Calculated properties

InGaAlP3 [Cm], Cm order with 57% unlike pairs by HSE06@PBE -> calculated bandgap 2.17 eV
BiSbTe3 [P21/m] by PBE+D3(BJ) -> calculated density 7.258 g/cm3, average distance from each atom to its closest neighbor 3.034 angstrom, lattice parameter a 7.501 angstrom, b 4.327 angstrom, lattice parameter c 10.36 angstrom, β angle of the conventional unit cell 103.9 degrees